RPBE predicts that Pt4SeS3 (P-4m2) (remark: −1.22 eV on another face) has a DFT-RPBE CO adsorption energy of -1.51 eV.

the study of a defect (r²SCAN, against HSE06's band edges, with one trapped carrier's self-interaction removed) predicts that Fᵢ in IrO₆Sc₃ (R-3, No. 148) has a defect formation energy E_f (E_F at midgap, most favorable chemical potentials) of 0.55 eV, an energy to form the interstitial from its elemental reservoir at a mid-gap Fermi level of -2.75 eV and a defect formation energy E_f (most stable site, E_F at mid-gap, growth conditions favoring the defect) of 0.55 eV.

r²SCAN+rVV10 predicts that the Bi₇Br₈Rh (11-2) surface (P2₁/c, No. 14) has a surface formation energy of 0.18 J/m².

r2SCAN meta-GGA predicts that C₄MgSc₃ (Immm, No. 71) has a crystal density of 3.03 g/cm³, an energy above the convex hull of competing phases of 473 meV per atom, an energy of cohesion of 5.54 eV per atom and a density of states at the Fermi energy of 0.34 per eV per atom.

r²SCAN+U+rVV10 predicts that jacobsite (Fe₂MnO₄) has a crystal density of 4.97 g/cm³ and an energy above the convex hull of competing phases of -35 meV per atom. In experiments on it, the density is 4.87 g/cm³ (spinel, X-ray density).

HSEsol predicts that HgMg₂Se₃ (Cc, No. 9) has a calculated energy band gap of 2.13 eV.

r2SCAN meta-GGA predicts that AuO₄Rb₄ (I4/m, No. 87) has an E_form of -1.05 eV per atom.

HSE06 hybrid DFT predicts that Ba₃HfO₁₅Ta₄ (P4/mbm, No. 127) has a calculated minimum vertical gap between the valence and conduction bands of 3.80 eV.